baddeleyite-type hafnium(IV) oxide, nitrogen–fluorine complex (N_{O}–Fᵢ) | HSE (remark: N_O–F_i(0) can rearrange into a lower defect; N_O–F_i can rearrange into a lower defect) | net spin moment (charge 0) 0 μB
ordered Hf₀.₅Zr₀.₅O₂ [Pc], tantalum–hydrogen complex (Ta_{Hf}–Hᵢ), atomically ordered alloy | HSE (remark: some electrons of Ta_Hf–H_i(-3) may be the host's own) | net spin moment (charge -3) 1 μB
hexagonal gallium mononitride, manganese–vacancy complex (Mn_{Ga}–V_{Ga}) | HSE | net spin moment (charge -2) 3 μB | net spin moment (charge -3) 4 μB
monoclinic zirconium(IV) oxide, aluminum–magnesium complex (Al_{Zr}–Mg_{Zr}) | HSE (remark: the host may rearrange around Al_Zr–Mg_Zr(-1)) | net spin moment (charge -1) 0 μB
bixbyite diindium trioxide [Ia3̄], silicon atom occupying an indium lattice site (Si_{In}) | HSE | net spin moment (charge +1) 0 μB
wurtzite AlN [P63mc], Ca on Al's site next to a vacancy of Al | HSE (remark: the host may rearrange around Ca_Al–v_Al(0); Ca_Al–v_Al can rearrange into a lower defect) | net spin moment (charge 0) 0 μB
rhombohedral perovskite lanthanum aluminium oxide, nitrogen–hydrogen complex (N_{O}–Hᵢ) | HSE | net spin moment (charge +5) 1 μB | net spin moment (charge +4) 0 μB | net spin moment (charge 0) 0 μB | net spin moment (charge -2) 0 μB
zinc-blende SiGe [F-43m], P on Ge's site next to a vacancy of Si, an ordered alloy | HSE (remark: another spin is within 0.1 eV) | net spin moment (charge -1) 2 μB
wurtzite zinc monoxide [P6₃mc], aluminum atom occupying a zinc lattice site (Al_{Zn}) | HSE | net spin moment (charge +1) 0 μB
β-Si3N4 [P63/m], Si on N's site next to interstitial O | HSE (remark: Si_N–O_i(+3) can rearrange into a lower defect; the host may rearrange around Si_N–O_i(+3); Si_N–O_i can rearrange into a lower defect) | net spin moment (charge +3) 0 μB
corundum (aluminum(III) oxide), carbon–hydrogen complex (C_{O}–Hᵢ) | HSE | net spin moment (charge 0) 1 μB
hafnium(IV) silicate [I4₁/amd], fluorine–nitrogen complex (F_{O}–N_{O}) | HSE (remark: F_O–N_O(+5) may not be converged; the host may rearrange around F_O–N_O(+5)) | net spin moment (charge +5) 1 μB